{"compound": "Si(100)-(2×1) with Cl-saturated dimers (1 Cl on each dimer Si)", "system": "one impact of a neutral 5 eV H atom, incident along the normal, on a line that passes 1.91 Å from Si 1.2 Å below the top and 0.14 Å from Si 2.5 Å below the top, slab at 0 K, depths below the host's highest atom, negative above it", "method": "r2SCAN molecular dynamics", "remark": "one trajectory, not a mean", "projectile nearest-neighbour distance after 0.3 fs [Å]": 3.00, "projectile nearest-neighbour distance after 2.3 fs [Å]": 2.74, "projectile nearest-neighbour distance after 4.4 fs [Å]": 2.60, "projectile nearest-neighbour distance after 6.4 fs [Å]": 2.62, "projectile nearest-neighbour distance after 8.4 fs [Å]": 2.79, "projectile nearest-neighbour distance after 10.4 fs [Å]": 2.45}
{"compound": "clean Si0.5Ge0.5(100)-p(2×2) surface with buckled dimers", "system": "one impact of a neutral 25 eV Ar atom, incident along the normal, aimed at a point 0.1 Å from the highest atom, which is Ge, on a line that passes 0.09 Å from Ge at the top and 1.84 Å from Ge 1.7 Å below the top, slab at 0 K, depths below the host's highest atom, negative above it", "method": "r2SCAN molecular dynamics", "remark": "one trajectory, not a mean", "projectile nearest-neighbour distance after 54.6 fs [Å]": 3.90}
{"compound": "fluorinated monoclinic HfO2(-111), with 18.3 F per nm²", "system": "one impact of a neutral 5 eV H atom, incident along the normal, aimed at a point 0.1 Å from the highest Hf atom, on a line that passes 0.54 Å from F 1.8 Å above the top and 0.10 Å from Hf at the top, slab at 0 K, depths below the host's highest atom, negative above it", "method": "r2SCAN molecular dynamics", "remark": "one trajectory, not a mean", "projectile nearest-neighbour distance after 0.3 fs [Å]": 2.81, "projectile nearest-neighbour distance after 2.3 fs [Å]": 2.20, "projectile nearest-neighbour distance after 4.4 fs [Å]": 1.60, "projectile nearest-neighbour distance after 6.6 fs [Å]": 1.05, "projectile nearest-neighbour distance after 8.4 fs [Å]": 0.77, "projectile nearest-neighbour distance after 9.3 fs [Å]": 0.83}
{"compound": "bare Pt(111)", "system": "one impact of a neutral 4 eV Xe atom, incident at 45° from the normal, on a line that passes 1.30 Å from Pt at the top and 0.93 Å from Pt at the top, slab at 0 K, depths below the host's highest atom, negative above it", "method": "r2SCAN molecular dynamics", "remark": "one trajectory, not a mean", "projectile nearest-neighbour distance after 160.2 fs [Å]": 2.34, "projectile nearest-neighbour distance after 172.2 fs [Å]": 2.39, "projectile nearest-neighbour distance after 250.2 fs [Å]": 3.15, "projectile nearest-neighbour distance after 286.2 fs [Å]": 3.34, "projectile nearest-neighbour distance after 322.2 fs [Å]": 3.63, "projectile nearest-neighbour distance after 394.2 fs [Å]": 4.42}
{"compound": "graphite(0001)", "system": "one impact of a neutral 14 eV Ar atom, incident at 60° from the normal, on a line that passes 1.79 Å from C at the top and 1.37 Å from C at the top, slab at 0 K, depths below the host's highest atom, negative above it", "method": "r2SCAN molecular dynamics", "remark": "one trajectory, not a mean", "projectile nearest-neighbour distance after 51.3 fs [Å]": 2.35, "projectile nearest-neighbour distance after 70.5 fs [Å]": 2.56, "projectile nearest-neighbour distance after 89.7 fs [Å]": 2.98, "projectile nearest-neighbour distance after 118.4 fs [Å]": 3.51, "projectile nearest-neighbour distance after 137.6 fs [Å]": 3.82}
{"compound": "pristine tungsten (100) surface", "system": "one impact of a neutral 8 eV He atom, incidence along the surface normal, impact parameter 1.08 Å with respect to first-layer W and 1.44 Å with respect to W at 1.5 Å depth, surface temperature 0 K, depth counted downward from the top host atom", "method": "r2SCAN molecular dynamics", "remark": "one trajectory, not a mean", "projectile nearest-neighbour distance after 0.7 fs [Å]": 3.49, "projectile nearest-neighbour distance after 4 fs [Å]": 2.88, "projectile nearest-neighbour distance after 7.3 fs [Å]": 2.29, "projectile nearest-neighbour distance after 10.7 fs [Å]": 1.75, "projectile nearest-neighbour distance after 14.7 fs [Å]": 1.40, "projectile nearest-neighbour distance after 19.2 fs [Å]": 1.78}
{"compound": "pristine copper (111) surface", "system": "one impact of a neutral 35 eV Ar atom, θi = 0° from the normal, aim point 0.1 Å off the topmost Cu, impact parameter b = 0.10 Å (top Cu) and 1.36 Å (Cu, 2.1 Å deep), T_slab = 0 K, depth = 0 at the topmost host atom, positive downward", "method": "r2SCAN molecular dynamics", "remark": "one trajectory, not a mean", "projectile nearest-neighbour distance after 38.2 fs [Å]": 2.73, "projectile nearest-neighbour distance after 54.9 fs [Å]": 3.06, "projectile nearest-neighbour distance after 69.2 fs [Å]": 3.46, "projectile nearest-neighbour distance after 83.9 fs [Å]": 3.94, "projectile nearest-neighbour distance after 98.6 fs [Å]": 4.46}
{"compound": "pristine ruthenium (0001) surface", "system": "one impact of a neutral 25 eV Cl atom, θi = 0° from the normal, aim point 0.1 Å off the topmost Ru, impact parameter b = 0.10 Å (top Ru) and 1.48 Å (Ru, 2.0 Å deep), T_slab = 0 K, depth = 0 at the topmost host atom, positive downward", "method": "r2SCAN molecular dynamics", "remark": "one trajectory, not a mean", "projectile nearest-neighbour distance after 0.7 fs [Å]": 3.41, "projectile nearest-neighbour distance after 5.9 fs [Å]": 2.78, "projectile nearest-neighbour distance after 11 fs [Å]": 2.15, "projectile nearest-neighbour distance after 16.4 fs [Å]": 1.54, "projectile nearest-neighbour distance after 19.6 fs [Å]": 1.39, "projectile nearest-neighbour distance after 29.2 fs [Å]": 2.29}
{"compound": "rearranged form of amorphous SiO2 with F", "system": "one impact of a neutral 5 eV F atom, incident along the normal, aimed at a point 0.1 Å from the highest Si atom, on a line that passes 0.89 Å from F 0.8 Å above the top and 0.10 Å from Si 0.4 Å below the top, slab at 0 K, depths below the host's highest atom, negative above it", "method": "r2SCAN molecular dynamics", "remark": "one trajectory, not a mean; a learned potential made the glass", "projectile nearest-neighbour distance after 71.3 fs [Å]": 1.90, "projectile nearest-neighbour distance after 106.9 fs [Å]": 1.55, "projectile nearest-neighbour distance after 145.9 fs [Å]": 1.87, "projectile nearest-neighbour distance after 184.9 fs [Å]": 1.78, "projectile nearest-neighbour distance after 223.9 fs [Å]": 1.74}